Simulation summary

We ran DFT-PBEsol on Pb6Sn4S6Te3Se [Cm] and found that its E_f is -0.44 eV/atom.
We ran r2SCAN+SOC on BaCu2Sb2 [P4/nmm] (remark: doubtful: it includes the strain energy of another functional's geometry) and found that its E_f is -0.55 eV/atom.
We ran r2SCAN+rVV10 on BiSbAs2Se2 [C2/m] (remark: doubtful: it includes the strain energy of another functional's geometry) and found that its E_f is -0.13 eV/atom.
We ran vdW-DF-C09 on Mg3Ir2PtIn3 [P-62m] (remark: doubtful: it includes the strain energy of another functional's geometry) and found that its E_f is -0.34 eV/atom.
When Co3PdPtNi3 [Fmmm] is calculated with OFR2 (remark: doubtful: it includes the strain energy of another functional's geometry), the E_f is 0.00 eV/atom.
We ran r2SCAN+rVV10 on SnHfSe3 [P21/m] and found that its E_f is -1.04 eV/atom.
When V9Mo2 [C2/m] is calculated with MACE-MPA-0 (machine-learned potential), the E_f is -0.06 eV/atom.
We ran PET-OMat-S (machine-learned potential) on La8Ge3Se5 [R-3m] and found that its E_f is -1.62 eV/atom.